{"compound": "(101) surface of α-cristobalite SiO2 with 4.9 Q³ silanols/nm²", "system": "band of the O-H stretch of hydrogen-bonded OH bonded to Si (one mode per cell) at the reacting site after the step O-HfBr3* + NH3 → O-HfBr2(NH2)* + HBr (earlier: HfBr4 binds at O-H and loses Br as HBr), 1.6 nm² cell", "method": "HSE06-D3(BJ)", "remark": "such values missed their lab check in r2SCAN+rVV10; the product may have lower forms", "vibrational frequency in the harmonic approximation [1/cm]": 3269}